DFT results

r²SCAN predicts that ScReN3 (space group R3c, #161) (spin-unpolarized) has a ρ of 8.05 g/cm³, a cohesion energy of 5.96 eV atom⁻¹ and a density of states at the Fermi energy of 0.516 per eV per atom.
r²SCAN gives BaSc3InON (space group P4/nmm, #129) a ρ of 4.91 g/cm³, a cohesion energy of 5.12 eV atom⁻¹ and a density of states at the Fermi energy of 0.374 per eV per atom.
r²SCAN predicts that Ti3NiSi3 (space group C2/m, #12) has a ρ of 4.81 g/cm³, a signed distance to the hull of all other phases (positive above) of 28 meV/atom, a cohesion energy of 5.47 eV atom⁻¹ and a density of states at the Fermi energy of 0.58 per eV per atom.
r²SCAN predicts that CdGa2GeN4 (space group I-42m, #121) has a ρ of 6.46 g/cm³ and a signed distance to the hull of all other phases (positive above) of 48 meV/atom.
r²SCAN predicts that FeNi3 (space group I4/mmm, #139) has a ρ of 8.88 g/cm³, a signed distance to the hull of all other phases (positive above) of 33 meV/atom, a cohesion energy of 4.75 eV atom⁻¹ and a density of states at the Fermi energy of 0.98 per eV per atom.
r2SCAN+rVV10 gives KHf2Zr2N5 (space group R-3m, #166) a ρ of 8.26 g/cm³, a signed distance to the hull of all other phases (positive above) of 16 meV/atom, a cohesion energy of 6.83 eV atom⁻¹ and a density of states at the Fermi energy of 0.14 per eV per atom.
r²SCAN gives Sc4ZrN4 (space group R-3m) a ρ of 4.62 g/cm³, a cohesion energy of 6.45 eV atom⁻¹ and a density of states at the Fermi energy of 0.379 per eV per atom.
r²SCAN gives SrLaAlTiO6 (space group F-43m, #216) a ρ of 5.82 g/cm³, a signed distance to the hull of all other phases (positive above) of 12 meV/atom and a cohesion energy of 6.62 eV atom⁻¹.